Calculations on AgS4 in C2 with PBE yield an E_form of 0.03 eV/atom. With r²SCAN, we obtain for Zr4EuS5 in R-3m an E_form of -1.75 eV/atom.